First-principles data

1. rhombohedral ordered LiTa0.5Nb0.5O3 in No. 148: SCAN electron effective mass 0.64 electron masses
2. C40 VGe2 in No. 181: DFT-PBE density of states within about 0.2 eV of the Fermi level 0.653 states/eV per atom
3. trigonal AlBNP in No. 156: PBE+D3(BJ) volume 13.4 Å³ per atom
4. Fe4Co3Ni in Im-3m, -1% uniaxial strain along [111]: DFT-PBE lattice constant a 5.674 Å, density 8.345 g/cm³, mean distance to the nearest neighbour 2.436 Å, shortest distance from Fe to its first shell of neighbours 2.436 Å, longest distance from Fe to its first shell of neighbours 2.464 Å, mean transverse strain 0.235 %